DFT (r2SCAN) gives an ordinary Si-Si bond with one extra S, near the interface of SiO2 with Si(001) (within non-crystalline SiO2, 0.2 Å from interface no. 2) (remark: one site in one model; includes a wider rearrangement of the stack; not checked against measurements) a passivation reaction energy (negative if exothermic) exchanging atoms with orthorhombic S8 (Fermi level at mid-gap of Si) of 0.38 eV and a reaction energy for defect + H2S → passivated defect + H2 (negative if exothermic), Fermi level at midgap of Si of 0.67 eV.
hybrid DFT (HSE06) gives a Si dangling bond (backed by two N and one O) with added S near the interface of Si4O5N2 on Si(001) (1.9 Å into the amorphous Si4O5N2 from interface 1) (remark: one site in one model; the site was built around H, so may be tight; a lower structure may be missing; not checked against measurements) a passivation reaction energy (negative if exothermic) exchanging atoms with orthorhombic S8 (Fermi level at mid-gap of Si) of -0.10 eV and a reaction energy for defect + H2S → passivated defect + H2 (negative if exothermic), Fermi level at midgap of Si of 0.33 eV.